Computed values

crystal, case, functional, remark, atomic charge of Ga from Bader analysis [e], net Bader charge of all ligands [e], outward movement of the Ga atom [Å], shortest Ga–surface bond length [Å], residual coordination number of the Ga atom to the surface
amorphous GaF3, "top Ga atom (originally bonded to 5 F) carrying 1 CH3 (the surface has 1 F fewer), periodic surface cell, 1.39 nm² in area", r2SCAN+rVV10, one site of one small amorphous model, 1.81, -0.23, 0.12, 1.85, 4